First-principles data

Crystal  System  Theory  Result
gaseous AsF  name: arsenic monofluoride  ωB97X-D3(BJ)  Hirshfeld charge on the As atom 0.20 e; Hirshfeld charge on the F atom -0.20 e; Hirshfeld spin population on the As atom 1.85; Hirshfeld spin population on the F atom 0.15
gaseous AsO2  name: arsenic dioxide  ωB97X-D3(BJ)  Hirshfeld charge on the As atom 0.61 e; Hirshfeld charge on each O atom -0.30 e; Hirshfeld spin population on the As atom 0.33; Hirshfeld spin population on each O atom 0.33